Within DD-PBE0, interstitial H in amorphous In-Sn-Zn oxide (In:Sn:Zn = 3:1:2) (remark: a learned potential made the glass; not checked against measurements; leaves out levels buried in the valence band; some of its traps are shallow in r2SCAN, and may ionise in a larger cell) is found to have a site standard deviation of the occupied KS defect level for hydroxyl plus two trapped electrons at charge -1 of 0.32 eV.
Within DD-PBE0, V_O in a-In-Sn-Zn-O (In:Sn:Zn = 4:1:1) (remark: a learned potential made the glass; leaves out levels buried in the valence band; some of its traps are shallow in r2SCAN, and may ionise in a larger cell) is found to have a scatter (standard deviation) over sites of the occupied Kohn-Sham defect level, q = 0 of 0.41 eV.